Computed values

| Formula | Symmetry | System | Functional | Remark | Result |
|---|---|---|---|---|---|
| fluorite-type AuIn₂ | - | - | HISS | doubtful: the k-mesh, or the interpolation on it, may be too coarse | D(E) averaged from about 0.2 eV below to about 0.2 eV above EF 0.288 states/eV per atom; Fermi-surface average of vF 14.29 10⁵ m/s |
| MnIr₂In₄ | R3̄m | - | BEEF-vdW | not the ground state | D(E) averaged from about 0.2 eV below to about 0.2 eV above EF 0.393 states/eV per atom; DOS spin polarization near EF -29.38 %; highest spin magnetic moment among all atomic sites 3.624 μ_B |
| Rh₄Ru | R3̄m | in the Rh₄Ni lattice | BEEF-vdW | - | D(E) averaged from about 0.2 eV below to about 0.2 eV above EF 1.136 states/eV per atom |
| ScTiPd | P6̄2m | - | DFT (PBEsol) | - | D(E) averaged from about 0.2 eV below to about 0.2 eV above EF 0.923 states/eV per atom |
| Zr₂MoAu | P4/mmm | - | AM05 | - | D(E) averaged from about 0.2 eV below to about 0.2 eV above EF 0.772 states/eV per atom; Fermi-surface average of vF 4.045 10⁵ m/s |
| HfNb₃CN₂ | Imm2 | - | DFT-LDA | - | D(E) averaged from about 0.2 eV below to about 0.2 eV above EF 0.450 states/eV per atom |
| PtTaS₂Te₂ | P3m1 | - | r2SCAN+D3(BJ) | - | D(E) averaged from about 0.2 eV below to about 0.2 eV above EF 0.523 states/eV per atom |
| Fe2PdMn6 | C2/m | on the lattice of Fe2PdNi6 | r2SCAN meta-GGA | doubtful | D(E) averaged from about 0.2 eV below to about 0.2 eV above EF 0.732 states/eV per atom; DOS spin polarization near EF -11.94 %; highest spin magnetic moment among all atomic sites 3.279 μ_B |
| Sc2Ni6B | Fm-3m | - | DFT (PBEsol) | doubtful: the average over energy may be far from the value at the Fermi level itself, and can even change the other way | D(E) averaged from about 0.2 eV below to about 0.2 eV above EF 0.697 states/eV per atom |
| MoOs₃ | Pmmn | in the CrOs₃ lattice | SG4 | - | D(E) averaged from about 0.2 eV below to about 0.2 eV above EF 0.709 states/eV per atom |
| Hf2ZrS4Te2 | P-3m1 | - | r2SCAN+rVV10 | - | D(E) averaged from about 0.2 eV below to about 0.2 eV above EF 0.181 states/eV per atom |
| cubic scandium(III) nitride | - | +0.5% equibiaxial strain in (001) | DFT-LDA | - | D(E) averaged from about 0.2 eV below to about 0.2 eV above EF 0.029 states/eV per atom |
| Sc₅InTe₄ | I4/m | pressurized to 0.5 GPa | HSE06 hybrid DFT | - | D(E) averaged from about 0.2 eV below to about 0.2 eV above EF 0.365 states/eV per atom |
| Sn₂VSe₅Te | P3m1 | - | r2SCAN+rVV10 | - | D(E) averaged from about 0.2 eV below to about 0.2 eV above EF 0.454 states/eV per atom; DOS spin polarization near EF 63.73 %; highest spin magnetic moment among all atomic sites 1.721 μ_B |
| V₆WMo | P4/mmm | - | OFR2 | - | D(E) averaged from about 0.2 eV below to about 0.2 eV above EF 1.465 states/eV per atom |
| Ni₃Sb₂ | Ibam | +1% equibiaxial strain in (001) | DFT (PBEsol) | - | D(E) averaged from about 0.2 eV below to about 0.2 eV above EF 0.472 states/eV per atom; strain-induced change in total energy 1.960 meV per atom; average of the two in-plane principal stresses (tension taken as positive) 1.998 GPa |